First-principles data

Formula; Case; Theory; Remark; O vacancy filling energy relative to ½N2 (q = 0 empty, q = -1 filled, EF at the CBM, negative if exothermic) [eV]; O vacancy filling energy relative to ½N2 (q = +2 empty, q = -1 filled, EF at the CBM, negative if exothermic) [eV]
substitutional N at the O site in low-density amorphous InGaZnO4 (ρ = 5.53 g/cm³); at an O site originally bonded to Ga at 1.90 Å, Zn at 2.02 Å, In at 2.11 Å, Zn at 2.12 Å; r2SCAN; "a learned potential made the glass; not checked against measurements, and a related check on crystals missed; one site in one model"; 0.26; 0.72